Computed values

Q³ α-cristobalite SiO2(101) surface (4.9 SiOH nm⁻²), band of the bend of OH bonded to Si (the lower in wavenumber of 2 such; one mode per cell) at the reacting site after the step O-HfCl3* + tBuOH → O-HfCl2(OtBu)* + HCl (earlier: HfCl4 binds at O-H and loses Cl as HCl), in-plane cell area of 1.6 nm² by rev-vdW-DF2 (remark: not checked against measurements; the product may have lower forms) => IR intensity per cell with the field normal to the surface 81 km/mol